When the (100) facet of Bi2SnBa2 (Cmc2_1) (9.4 Å film) is calculated with r2SCAN, the electron affinity is 2.41 eV.
When a P-for-Zn substitution in zinc tungstate (ZnWO4) (P2/c) (1 in 8) is calculated with HSE06 (remark: doubtful: two programs disagree under PBEsol), the largest local spin magnetic moment μ_spin is 0.442 μB.
When the (010) facet of Al2InSc2N5 (Imm2) (6.6 Å film) is calculated with PBEsol, the electron affinity is 2.68 eV.
We ran PBEsol on a Fe-for-Co substitution (site 1 of 2) in NiCo3Si8 (P4/mmm) (1 in 12) and found that its mean density of states in a window of roughly ±0.4 eV centred on EF is 0.316 states/eV per atom.
When a Nb-for-Si substitution in HP3-silicon disulfide (1 in 8) is calculated with HSE06, the unit-cell parameter a is 5.637 Å, the length of lattice vector c is 8.893 Å, the average distance from the dopant site to its 4 nearest neighbors is 2.327 Å and the lattice volume change on a per-atom basis is 4.185 %.
When a Ti-for-vanadium substitution (site 4 of 4) in RhV15 (Pm-3m) (1 in 30) is calculated with r2SCAN, the unit-cell parameter a is 5.974 Å, the average distance from the dopant site to its 8 nearest neighbors is 2.635 Å and the lattice volume change on a per-atom basis is 0.807 %.
We ran r2SCAN on a neutral B interstitial defect in Pd7MgSb2As2 (C2/m) (48-atom cell) and found that its largest displacement of a host atom is 0.229 Å.
We ran HSE06 on In8GaBi2 (Immm) (remark: doubtful: it includes the strain energy of another functional's geometry) and found that its formation energy is 0.04 eV/atom.
We ran PET-OMat-S (machine-learned potential) on Ga3Fe7 (C2/m) and found that its volume per atom is 12.4 Å³/atom.
When the (11-20) surface of ZnGaAsS (R3m) (5.9 Å film) is calculated with r2SCAN, the surface energy is 0.65 J m-2.
We ran PBEsol on the (010) facet of Ba2GeNAs (P2_1/m) (4.2 Å film) and found that its electron affinity is 2.45 eV.
When a Hg-for-Zn substitution in ZnCu2GeSTe3 (Cm) (1 in 4) is calculated with r2SCAN+D3(BJ)-ATM, the mean density of states in a window of roughly ±0.4 eV centred on EF is 0.114 states/eV per atom.